We ran r2SCAN on ZnAg2La6 in P-3m1 and found that its states at the Fermi level is 0.95 per eV per atom.

When Cr2ZnGeO6 in R3 is calculated with r2SCAN+U, the energy of formation is -2.1 eV/atom.

When OsKBr6 in R-3m is calculated with r2SCAN+rVV10, the mean Bader basin volume (K) is 22.8 Å³, the mean Bader basin volume (Os) is 14.8 Å³ and the mean Bader basin volume (Br) is 34.7 Å³.

We ran r2SCAN + SOC on W2YNaO8 in I-4 and found that its valence spin splitting is 0.00 meV and its conduction spin splitting is 0.00 meV.